Crystal & Space group & Functional & Computed minimum direct band gap [eV] \\
\hline
CuAlSi2O6 & R32 & HSE06 & 3.352 \\
InGaAlP3 & Imm2, No. 44 & HSE06 & 2.319 \\